Computed values

Ti$_2$VAlC$_2$ (P3m1) | HSE06 (remark: doubtful: it includes the strain energy of another functional's geometry) | ΔH$_f$: -0.84 eV/atom
delafossite YCuO2 (R-3m) | r2SCAN | ΔH$_f$: -2.64 eV/atom
KHTe (P21/m) | HSE06 | ΔH$_f$: -0.59 eV/atom
CsRbSe (P4/nmm) | r2SCAN+rVV10 (remark: doubtful: it includes the strain energy of another functional's geometry) | ΔH$_f$: -1.27 eV/atom
Hf$_3$TiC$_4$ (Pmmm) | LDA (remark: doubtful: it includes the strain energy of another functional's geometry) | ΔH$_f$: -0.94 eV/atom
Cu2CdGeTe4 (I-42m) | r2SCAN+D3(BJ)-ATM+SOC | ΔH$_f$: -0.20 eV/atom
KLiO (I4/mmm) | r2SCAN+rVV10 | ΔH$_f$: -1.50 eV/atom
Rb$_3$TaTe$_2$Po$_2$ (Fmm2) | PBEsol | ΔH$_f$: -0.60 eV/atom
MgSeF (C2/m) | SevenNet-0 (machine-learned potential) | ΔH$_f$: -2.02 eV/atom
vanadium monophosphide (P$\bar{6}$m2) | RPA@r2SCAN | ΔH$_f$: -0.82 eV/atom [experimental value: VP (P63/mmc): formation enthalpy -255.2 kJ/mol (298 K, relative to red phosphorus)]
Ag$_2$Au (I4/mmm) | PBEsol | ΔH$_f$: -0.04 eV/atom
Ta2Nb3CN4 (P3m1) | HSE06 | ΔH$_f$: -1.09 eV/atom
RbPbSbBr$_6$ (P312) | PBEsol | ΔH$_f$: -1.11 eV/atom
CsK$_2$P (Fm$\bar{3}$m) | PBEsol+D3(BJ)-ATM | ΔH$_f$: -0.30 eV/atom
BaIrGe2 (R-3m) | MACE-MPA-0 (machine-learned potential) | ΔH$_f$: -0.53 eV/atom
Ca$_2$CdO$_3$ (Immm) | r2SCAN | ΔH$_f$: -2.30 eV/atom